Relaxed structures from a DFT study of an O vacancy near the interface of amorphous Al2O3 on ZnO(11-20)

They can include metastable forms and reference structures, such as a clean host or a free molecule. Learned potentials proposed many of the starting structures, and made any amorphous part.

A periodic cell (Al50O138Zn64, charge +1, net moment 1 μB), relaxed in r2SCAN:
252
Lattice="11.2082 0 0 0 10.4233 0 0 0 24.4161" pbc="T T T"
Zn 7.509 2.712 0.244
O 3.93 7.169 0.515
O 9.683 1.739 0.593
Zn 3.818 5.169 0.609
O 7.557 10.058 0.592
Zn 9.55 10.208 0.59
O 7.54 4.611 0.717
O 3.774 2.089 0.849
Zn 1.855 2.624 0.792
O 1.859 4.624 0.756
O 9.462 7.282 0.847
Zn 1.976 7.919 0.765
Zn 7.629 7.934 0.805
O 1.99 9.818 0.824
Zn 3.735 0.081 0.926
Zn 9.299 5.247 0.932
O 6.715 2.092 2.2
Zn 4.812 7.82 2.24
Zn 6.725 0.137 2.294
Zn 10.338 2.532 2.255
O 4.718 4.661 2.287
Zn 6.623 5.219 2.253
O 4.87 9.808 2.338
O 1.032 1.977 2.397
Zn 4.874 2.694 2.39
O 10.4 4.529 2.377
O 1.115 7.188 2.44
O 6.67 7.217 2.355
Zn 10.472 7.824 2.429
O 10.372 9.779 2.355
Zn 1.021 10.412 2.358
Zn 1.029 5.236 2.462
Zn 7.614 2.641 3.845
O 9.472 1.978 3.941
O 7.581 4.614 3.923
Zn 3.86 5.243 3.944
O 3.906 7.221 3.907
Zn 7.619 7.826 3.939
O 7.607 9.808 3.91
Zn 3.896 10.421 3.946
Zn 9.477 0.001 3.966
O 3.901 1.981 3.952
Zn 2.021 2.583 3.982
O 2.015 4.563 4.009
Zn 9.457 5.183 3.991
O 9.479 7.168 4.016
Zn 2.039 7.852 4.02
O 2.022 9.819 3.996
Zn 6.702 0.017 5.531
O 6.715 1.992 5.522
Zn 10.432 2.582 5.544
Zn 6.677 5.2 5.533
Zn 4.826 7.825 5.531
O 1.093 1.965 5.615
Zn 4.839 2.604 5.556
O 4.812 4.585 5.553
O 10.425 4.562 5.596
Zn 1.084 5.185 5.621
O 1.106 7.168 5.635
O 6.69 7.185 5.594
Zn 10.453 7.798 5.593
O 4.843 9.794 5.56
O 10.421 9.775 5.593
Zn 1.084 10.412 5.604
Zn 7.663 2.58 7.133
Zn 7.71 7.831 7.085
O 9.524 1.95 7.195
O 3.922 1.96 7.182
Zn 2.043 2.572 7.224
O 2.036 4.552 7.23
O 7.635 4.583 7.155
Zn 3.889 5.181 7.173
Zn 9.528 5.155 7.234
O 9.503 7.145 7.232
O 3.931 7.164 7.18
Zn 2.04 7.788 7.243
O 2.043 9.762 7.209
O 7.648 9.764 7.155
Zn 3.902 10.407 7.163
Zn 9.529 10.399 7.235
O 6.759 1.933 8.777
Zn 10.48 2.522 8.816
Zn 4.891 2.571 8.771
O 10.457 4.504 8.839
O 4.859 4.572 8.796
Zn 6.711 5.133 8.753
Zn 4.809 7.79 8.786
Zn 10.482 7.767 8.824
O 4.88 9.73 8.755
Zn 1.109 10.382 8.832
Zn 6.741 10.377 8.794
O 1.151 1.937 8.87
Zn 1.116 5.133 8.87
O 1.135 7.121 8.875
O 10.453 9.737 8.852
O 7.663 4.529 10.306
O 7.685 9.654 10.347
O 9.582 1.829 10.441
O 3.997 1.94 10.385
Zn 7.733 2.521 10.375
Zn 3.917 5.124 10.44
O 3.99 7.111 10.402
O 9.547 7.062 10.406
O 2.061 9.701 10.392
Zn 3.901 10.384 10.355
Zn 2.118 2.536 10.495
O 2.054 4.53 10.482
Zn 9.56 5.063 10.505
Zn 2.094 7.74 10.471
Zn 7.754 7.75 10.631
Zn 9.579 10.26 10.561
O 4.927 9.726 11.89
O 6.804 1.822 12.021
Zn 10.653 2.347 12.018
Zn 6.805 5.07 12.016
O 1.324 1.768 12.143
Zn 4.897 2.483 12.068
O 10.541 4.328 12.068
O 4.912 4.505 12.068
Zn 10.484 7.589 12.088
Zn 4.872 7.748 12.066
Zn 1.211 10.225 12.147
Zn 6.804 10.225 12.096
Zn 1.168 5.07 12.225
O 1.233 7.136 12.224
O 6.728 7.056 12.24
O 10.54 9.572 12.19
O 8.03 4.104 13.096
O 8.102 9.22 13.127
O 9.214 6.477 13.157
O 2.682 9.387 13.194
O 9.313 1.509 13.404
O 3.751 1.593 13.369
Al 7.771 2.428 13.42
O 2.485 4.152 13.365
O 3.763 6.767 13.384
Al 4.164 10.309 13.493
Al 9.673 4.803 13.642
Al 4.015 5.01 13.581
Al 7.872 7.539 13.6
Al 2.297 7.741 13.582
Al 2.199 2.383 13.778
Al 9.595 9.918 13.9
O 0.57 2.864 14.347
O 0.206 5.536 14.343
O 5.586 9.964 14.395
O 11.103 0.239 14.599
Al 10.397 1.93 14.84
O 6.792 1.993 14.806
O 4.926 4.215 14.844
O 9.914 8.296 14.818
O 9.514 3.69 15.075
O 1.361 8.112 15.083
Al 11.148 7.058 15.165
Al 1.271 4.334 15.306
O 7.503 7.303 15.329
Al 6.792 0.264 15.378
O 8.553 10.368 15.492
O 2.438 0.369 15.687
O 2.52 2.977 15.749
O 2.731 5.54 15.697
Al 0.998 9.852 15.712
Al 6.166 3.212 15.945
Al 3.783 4.145 16.248
O 6.873 4.847 16.251
O 4.958 7.71 16.315
Al 8.956 7.768 16.283
Al 6.279 6.509 16.433
O 10.133 1.801 16.6
O 10.295 6.637 16.644
Al 3.17 1.496 16.85
Al 9.96 3.558 16.788
O 4.655 2.674 16.913
O 0.356 4.352 16.878
Al 3.43 6.739 16.976
O 6.325 0.072 17.055
Al 9.442 0.167 17.082
O 11.093 9.721 17.201
O 7.28 2.738 17.348
O 4.554 5.372 17.452
Al 5.019 9.117 17.622
O 1.722 6.817 17.727
O 8.698 8.792 17.669
O 3.924 0.056 17.842
Al 7.426 4.568 17.916
Al 0.177 5.904 17.992
O 7.199 6.584 17.993
Al 7.017 1.254 18.227
O 9.192 4.429 18.151
O 2.145 1.607 18.416
O 3.877 7.881 18.41
O 8.669 0.729 18.616
O 2.775 4.163 18.858
Al 7.581 8.088 18.872
Al 11.103 9.034 18.863
Al 4.5 4.502 19.033
Al 1.319 3.053 19.099
O 10.68 7.31 19.125
O 6.137 9.106 19.137
Al 2.825 0.151 19.192
O 6.256 4.173 19.227
Al 2.356 7.659 19.15
O 1.63 9.253 19.304
O 10.86 2.386 19.364
O 0.386 4.752 19.413
Al 9.963 3.948 19.751
O 6.277 1.476 19.911
Al 9.675 1.261 20.084
O 10.381 9.949 20.197
O 8.635 2.776 20.311
Al 5.718 10.258 20.444
Al 6.959 3.133 20.516
O 2.172 6.649 20.492
O 8.146 7.728 20.497
Al 9.793 6.96 20.643
Al 2.313 4.812 20.668
O 3.912 10.311 20.653
O 4.181 4.738 20.779
O 1.769 3.041 20.869
O 9.466 5.231 20.91
O 6.865 4.381 21.805
O 11.023 7.627 21.775
O 6.635 9.653 21.834
O 1.374 0.17 22.034
O 10.132 1.179 21.977
Al 10.871 9.933 21.964
Al 5.273 5.085 22.102
O 5.446 6.846 22.142
Al 1.595 7.094 22.149
Al 7.093 7.784 22.113
Al 1.641 1.977 22.207
Al 3.131 10.117 22.334
O 1.823 5.271 22.367
Al 8.632 4.941 22.504
O 2.921 8.277 22.538
O 3.293 1.581 22.726
O 8.463 6.788 22.793
O 8.768 3.3 23.12
Al 10.109 2.272 23.374
Al 4.567 7.925 23.403
O 10.161 9.22 23.448
O 0.667 2.786 23.499
O 4.617 4.176 23.504
O 6.117 1.576 23.636
O 10.29 5.317 23.598
Al 10.218 7.357 23.555
O 4.507 9.814 23.573
Al 6.354 10.165 23.603
Al 4.547 2.4 23.672
Al 0.833 5.066 23.77
O 6.379 8.251 23.808
O 0.866 6.981 23.922

A periodic cell (Al50O138Zn64, charge +2), relaxed in r2SCAN:
252
Lattice="11.2082 0 0 0 10.4233 0 0 0 24.4161" pbc="T T T"
Zn 7.502 2.698 0.225
O 3.924 7.157 0.504
O 9.678 1.731 0.591
Zn 3.811 5.157 0.598
O 7.556 10.043 0.584
Zn 9.547 10.201 0.58
O 7.545 4.581 0.734
Zn 1.974 7.909 0.744
O 3.769 2.079 0.846
Zn 1.851 2.611 0.784
O 1.857 4.61 0.752
O 9.461 7.262 0.846
Zn 7.634 7.911 0.772
O 1.993 9.804 0.827
Zn 3.737 0.072 0.912
Zn 9.302 5.226 0.919
O 6.707 2.073 2.208
Zn 10.334 2.524 2.246
Zn 6.615 5.2 2.246
Zn 4.809 7.809 2.208
Zn 6.723 0.123 2.276
O 4.712 4.649 2.283
O 6.662 7.196 2.324
O 4.871 9.794 2.331
Zn 1.016 10.404 2.345
O 1.026 1.966 2.394
Zn 4.87 2.683 2.378
O 10.401 4.518 2.378
Zn 1.031 5.224 2.449
O 1.114 7.175 2.43
Zn 10.476 7.813 2.408
O 10.37 9.767 2.351
Zn 7.616 2.64 3.826
O 9.468 1.969 3.944
O 7.582 4.61 3.929
Zn 3.859 5.238 3.931
O 3.922 7.213 3.896
Zn 7.617 7.811 3.874
O 7.607 9.79 3.905
Zn 3.894 10.414 3.922
Zn 9.476 10.418 3.95
O 3.899 1.972 3.95
Zn 2.02 2.572 3.966
O 2.019 4.551 4.002
Zn 9.458 5.175 3.977
O 9.475 7.162 4.011
Zn 2.062 7.85 3.979
O 2.023 9.814 3.992
Zn 6.685 0.036 5.489
O 6.708 1.998 5.519
Zn 4.833 2.617 5.535
Zn 10.438 2.586 5.528
Zn 6.68 5.182 5.533
Zn 4.838 7.822 5.508
Zn 10.505 7.791 5.54
O 1.094 1.962 5.613
O 4.811 4.595 5.559
O 10.422 4.563 5.597
Zn 1.088 5.167 5.603
O 1.13 7.15 5.597
O 6.701 7.171 5.577
O 4.844 9.787 5.551
O 10.421 9.764 5.587
Zn 1.084 10.414 5.588
Zn 7.906 7.94 6.8
Zn 3.886 0.013 7.115
Zn 7.682 2.533 7.11
O 7.664 9.799 7.131
Zn 9.569 0.005 7.227
O 3.919 1.974 7.17
O 9.545 1.967 7.205
Zn 2.031 2.578 7.219
O 7.642 4.539 7.16
O 2.02 4.554 7.235
Zn 9.532 5.142 7.233
Zn 3.876 5.163 7.173
O 9.56 7.136 7.22
O 3.93 7.152 7.154
Zn 2.019 7.787 7.193
O 2.043 9.761 7.204
O 4.846 9.775 8.748
O 6.767 1.907 8.795
Zn 4.864 2.529 8.774
Zn 10.49 2.53 8.837
O 4.848 4.538 8.801
Zn 6.709 4.917 8.76
Zn 10.549 7.788 8.797
Zn 4.434 7.92 8.805
O 10.474 9.753 8.83
Zn 6.741 10.26 8.793
Zn 1.128 10.398 8.835
O 1.162 1.951 8.88
O 10.417 4.51 8.874
Zn 1.098 5.131 8.874
O 1.194 7.117 8.856
O 7.592 5.566 10.265
Zn 3.879 0 10.387
O 9.627 1.741 10.447
O 4 1.962 10.408
Zn 7.756 2.002 10.414
O 3.98 7.104 10.438
O 7.677 9.524 10.353
O 2.062 9.692 10.395
Zn 2.115 2.558 10.514
O 2.054 4.545 10.479
Zn 3.92 5.115 10.452
Zn 9.575 5.204 10.516
O 9.756 7.199 10.46
Zn 2.046 7.729 10.519
Zn 9.614 10.107 10.579
Zn 7.841 7.578 10.734
O 4.896 9.735 11.889
Zn 10.666 2.355 12.03
O 10.546 4.344 12.026
O 6.792 1.753 12.054
Zn 4.898 2.493 12.101
O 4.926 4.507 12.073
Zn 6.782 5.163 12.054
Zn 4.858 7.765 12.11
O 1.336 1.777 12.152
Zn 1.175 5.075 12.232
Zn 10.537 7.613 12.198
O 10.582 9.595 12.232
Zn 6.77 10.118 12.179
Zn 1.241 10.24 12.171
O 1.265 7.134 12.265
O 6.681 7.126 12.397
O 8.058 4.071 12.926
O 9.183 6.477 13.146
O 8.156 9.23 13.141
O 2.694 9.386 13.219
O 9.327 1.512 13.4
O 3.754 1.601 13.386
Al 7.789 2.433 13.418
O 2.494 4.155 13.355
O 3.77 6.767 13.412
Al 4.164 10.321 13.519
Al 9.673 4.81 13.601
Al 4.018 5.015 13.595
Al 2.316 7.742 13.626
Al 7.887 7.572 13.667
Al 2.203 2.395 13.806
Al 9.624 9.937 13.919
O 0.555 2.894 14.328
O 0.194 5.553 14.33
O 5.643 9.985 14.343
O 11.122 0.26 14.622
Al 10.402 1.943 14.84
O 6.805 2.018 14.803
O 4.923 4.208 14.848
O 9.925 8.294 14.818
O 9.463 3.706 15.03
O 1.369 8.12 15.112
Al 11.161 7.061 15.191
Al 1.262 4.351 15.303
Al 6.812 0.286 15.383
O 7.519 7.337 15.383
O 8.57 10.38 15.504
O 2.466 0.373 15.675
O 2.506 2.98 15.736
O 2.725 5.543 15.689
Al 1.015 9.866 15.732
Al 6.161 3.224 15.953
Al 3.772 4.146 16.252
O 6.871 4.863 16.251
O 4.954 7.721 16.314
Al 8.978 7.794 16.313
Al 6.279 6.525 16.451
O 10.122 1.839 16.592
O 10.298 6.649 16.658
Al 9.925 3.595 16.758
Al 3.176 1.495 16.861
O 4.645 2.676 16.912
O 0.328 4.372 16.851
O 6.319 0.082 17.046
Al 3.429 6.744 16.981
Al 9.455 0.2 17.094
O 11.097 9.742 17.206
O 7.271 2.747 17.346
O 4.548 5.373 17.45
Al 5.016 9.118 17.631
O 1.722 6.813 17.726
O 8.718 8.804 17.703
O 3.922 0.057 17.848
Al 7.414 4.584 17.925
Al 0.178 5.903 18
O 7.186 6.588 18.016
O 9.181 4.437 18.146
Al 7.011 1.261 18.228
O 2.135 1.599 18.409
O 3.874 7.882 18.414
O 8.665 0.746 18.615
O 2.77 4.151 18.846
Al 7.581 8.094 18.886
Al 11.091 9.034 18.867
Al 4.493 4.498 19.032
Al 1.312 3.041 19.105
O 10.685 7.306 19.128
O 6.138 9.115 19.135
Al 2.817 0.147 19.196
O 6.247 4.171 19.228
Al 2.35 7.657 19.153
O 1.622 9.25 19.303
O 10.856 2.376 19.375
O 0.382 4.739 19.401
Al 9.957 3.941 19.742
O 6.269 1.478 19.911
Al 9.667 1.259 20.095
O 10.368 9.944 20.201
O 8.628 2.777 20.312
Al 5.712 10.26 20.445
Al 6.952 3.131 20.516
O 2.164 6.639 20.488
O 8.146 7.726 20.506
Al 9.793 6.954 20.641
Al 2.313 4.804 20.667
O 3.905 10.308 20.653
O 4.175 4.73 20.776
O 1.771 3.034 20.867
O 9.464 5.226 20.903
O 6.86 4.377 21.804
O 11.018 7.617 21.775
O 6.631 9.649 21.831
O 1.366 0.164 22.033
O 10.122 1.17 21.982
Al 10.864 9.925 21.965
Al 5.267 5.079 22.097
O 5.44 6.84 22.133
Al 1.589 7.082 22.146
Al 7.088 7.776 22.108
Al 1.635 1.97 22.205
Al 3.122 10.11 22.331
O 1.825 5.261 22.365
Al 8.627 4.932 22.492
O 2.911 8.27 22.535
O 3.284 1.573 22.729
O 8.452 6.775 22.801
O 8.761 3.295 23.117
Al 10.104 2.268 23.372
Al 4.559 7.917 23.391
O 0.661 2.786 23.496
O 4.617 4.167 23.501
O 10.16 9.206 23.451
O 6.111 1.565 23.638
O 10.287 5.304 23.591
Al 10.217 7.342 23.55
O 4.501 9.805 23.567
Al 6.349 10.154 23.596
Al 4.541 2.392 23.667
Al 0.83 5.045 23.761
O 6.368 8.244 23.802
O 0.861 6.964 23.919

A periodic cell (Al50O138Zn64, charge +2), relaxed in r2SCAN:
252
Lattice="11.2082 0 0 0 10.4233 0 0 0 24.4161" pbc="T T T"
Zn 7.5 2.711 0.219
O 3.923 7.166 0.505
O 9.692 1.737 0.586
Zn 3.809 5.166 0.593
O 7.558 10.053 0.583
Zn 9.55 10.209 0.581
O 1.856 4.616 0.749
O 7.543 4.605 0.706
Zn 1.971 7.916 0.746
O 3.771 2.086 0.842
Zn 1.853 2.617 0.779
O 9.463 7.274 0.846
Zn 7.635 7.925 0.775
O 1.991 9.811 0.827
Zn 3.735 0.08 0.911
Zn 9.302 5.239 0.925
O 6.712 2.09 2.19
Zn 10.338 2.533 2.243
Zn 6.615 5.216 2.227
Zn 4.806 7.823 2.21
Zn 6.724 0.138 2.276
O 4.714 4.66 2.276
O 6.66 7.212 2.323
O 4.871 9.809 2.331
Zn 1.016 10.413 2.347
O 1.03 1.975 2.39
Zn 4.872 2.694 2.372
O 10.401 4.528 2.377
Zn 1.031 5.234 2.445
O 1.112 7.186 2.432
Zn 10.474 7.825 2.413
O 10.368 9.779 2.355
Zn 7.617 2.658 3.813
Zn 3.892 0.006 3.922
O 3.902 1.987 3.944
O 9.468 1.984 3.939
O 7.58 4.628 3.908
Zn 3.861 5.25 3.925
O 3.915 7.227 3.895
Zn 7.612 7.829 3.875
O 7.604 9.808 3.907
Zn 9.474 0.009 3.955
Zn 2.022 2.585 3.962
O 2.021 4.564 3.998
Zn 9.457 5.191 3.976
O 9.47 7.178 4.014
Zn 2.053 7.861 3.986
O 2.021 9.826 3.996
Zn 6.681 0.049 5.496
O 6.706 2.012 5.499
Zn 4.833 2.634 5.533
Zn 10.44 2.601 5.521
Zn 6.68 5.212 5.513
Zn 4.821 7.841 5.511
Zn 1.081 0.004 5.592
O 1.095 1.976 5.607
O 4.813 4.613 5.553
O 10.427 4.579 5.589
Zn 1.091 5.182 5.6
O 1.119 7.165 5.605
O 6.688 7.2 5.574
Zn 10.492 7.806 5.55
O 4.838 9.805 5.552
O 10.417 9.78 5.595
Zn 7.879 7.972 6.809
Zn 3.88 0.024 7.119
Zn 7.695 2.54 7.08
O 7.661 4.569 7.115
O 7.654 9.831 7.15
Zn 9.566 0.011 7.242
O 3.908 1.987 7.16
O 9.555 1.974 7.197
Zn 2.024 2.595 7.217
O 2.026 4.574 7.231
Zn 3.88 5.191 7.166
Zn 9.543 5.17 7.226
O 3.905 7.18 7.159
O 9.537 7.164 7.226
Zn 1.987 7.798 7.216
O 2.036 9.771 7.211
Zn 6.719 4.702 8.74
O 4.864 9.804 8.749
O 6.762 1.993 8.776
Zn 4.842 2.533 8.77
Zn 10.495 2.558 8.825
O 4.831 4.564 8.795
Zn 10.475 7.785 8.845
Zn 4.447 7.953 8.796
Zn 1.116 10.398 8.841
Zn 6.747 10.405 8.806
O 1.161 1.952 8.877
O 10.45 4.538 8.85
Zn 1.115 5.15 8.874
O 1.136 7.141 8.883
O 10.456 9.753 8.861
O 7.677 4.507 10.343
Zn 3.885 0.003 10.388
O 9.612 1.852 10.45
O 3.995 1.966 10.412
Zn 7.755 2.478 10.424
O 3.982 7.114 10.422
O 9.557 7.089 10.44
O 2.065 9.699 10.398
O 7.681 9.739 10.38
Zn 2.108 2.554 10.514
O 2.053 4.545 10.484
Zn 3.919 5.12 10.454
Zn 9.561 5.084 10.528
Zn 2.056 7.739 10.513
Zn 9.611 10.299 10.572
Zn 7.939 7.956 10.999
O 4.913 9.714 11.88
Zn 10.672 2.355 12.046
Zn 6.814 5.076 12.041
O 6.804 1.837 12.057
Zn 4.901 2.506 12.101
O 10.551 4.333 12.079
O 4.92 4.52 12.077
Zn 10.526 7.569 12.137
Zn 4.879 7.744 12.092
O 1.338 1.764 12.156
Zn 1.18 5.053 12.242
O 10.556 9.56 12.194
Zn 1.221 10.228 12.171
Zn 6.765 10.259 12.199
O 6.728 7.049 12.302
O 1.25 7.121 12.251
O 8.044 4.111 13.11
O 8.139 9.151 13.065
O 9.22 6.462 13.166
O 2.691 9.376 13.209
O 9.317 1.499 13.404
O 3.764 1.587 13.381
O 2.499 4.141 13.366
O 3.771 6.766 13.403
Al 7.787 2.441 13.453
Al 4.168 10.304 13.496
Al 4.02 5.011 13.599
Al 2.306 7.733 13.613
Al 9.689 4.792 13.662
Al 7.888 7.505 13.678
Al 2.213 2.376 13.811
Al 9.602 9.894 13.907
O 5.663 9.985 14.312
O 0.571 2.856 14.352
O 0.206 5.531 14.365
O 11.107 0.219 14.6
Al 10.402 1.913 14.848
O 6.796 2.006 14.825
O 9.884 8.266 14.838
O 4.93 4.217 14.859
O 9.517 3.67 15.087
O 1.354 8.11 15.097
Al 11.146 7.051 15.195
Al 1.266 4.325 15.328
Al 6.801 0.282 15.388
O 7.483 7.286 15.374
O 8.55 10.357 15.469
O 2.449 0.374 15.671
O 2.527 2.971 15.743
O 2.726 5.534 15.707
Al 1.006 9.854 15.725
Al 6.169 3.217 15.968
Al 3.782 4.146 16.264
O 6.882 4.844 16.268
O 4.945 7.724 16.312
Al 8.941 7.721 16.328
Al 6.239 6.487 16.474
O 10.133 1.775 16.602
O 10.293 6.611 16.664
Al 9.962 3.531 16.807
Al 3.175 1.492 16.855
O 4.656 2.678 16.928
O 0.361 4.327 16.9
O 6.316 0.075 17.049
Al 3.421 6.745 16.982
Al 9.437 0.142 17.083
O 11.097 9.708 17.201
O 7.29 2.732 17.358
O 4.58 5.393 17.443
Al 5.014 9.113 17.633
O 1.718 6.819 17.731
O 8.7 8.795 17.674
O 3.917 0.05 17.839
Al 7.441 4.561 17.93
Al 0.18 5.895 18.013
O 7.21 6.591 18.004
Al 7.017 1.25 18.236
O 9.205 4.426 18.16
O 2.14 1.601 18.403
O 3.88 7.874 18.42
O 8.667 0.72 18.614
O 2.783 4.163 18.817
Al 7.58 8.098 18.885
Al 11.105 9.028 18.869
Al 4.505 4.504 19.029
Al 1.321 3.051 19.081
O 10.678 7.305 19.129
O 6.136 9.115 19.137
Al 2.821 0.153 19.195
O 6.26 4.174 19.229
Al 2.357 7.662 19.157
O 1.631 9.253 19.305
O 10.86 2.387 19.355
O 0.402 4.75 19.433
Al 9.968 3.944 19.763
O 6.274 1.477 19.914
Al 9.677 1.257 20.08
O 10.38 9.946 20.195
O 8.636 2.773 20.309
Al 5.715 10.262 20.449
Al 6.96 3.131 20.521
O 2.168 6.647 20.491
O 8.145 7.732 20.504
Al 9.789 6.958 20.648
Al 2.301 4.812 20.655
O 3.908 10.312 20.651
O 1.786 3.031 20.846
O 4.171 4.737 20.767
O 9.462 5.23 20.911
O 6.859 4.38 21.805
O 11.02 7.624 21.775
O 6.634 9.653 21.832
O 1.371 0.171 22.028
O 10.132 1.177 21.971
Al 10.87 9.93 21.962
Al 5.264 5.084 22.091
O 5.44 6.845 22.132
Al 1.59 7.085 22.148
Al 7.088 7.782 22.11
Al 1.64 1.979 22.193
Al 3.123 10.116 22.33
O 1.816 5.261 22.356
Al 8.625 4.939 22.505
O 2.912 8.275 22.536
O 3.286 1.58 22.723
O 8.457 6.787 22.797
O 8.761 3.293 23.11
Al 10.108 2.272 23.365
Al 4.56 7.923 23.392
O 10.165 9.215 23.449
O 0.665 2.8 23.482
O 4.612 4.174 23.495
O 6.111 1.573 23.63
O 10.283 5.308 23.593
Al 10.22 7.351 23.551
O 4.502 9.812 23.566
Al 6.35 10.162 23.596
Al 4.542 2.399 23.662
Al 0.826 5.042 23.756
O 6.368 8.25 23.803
O 0.862 6.966 23.918
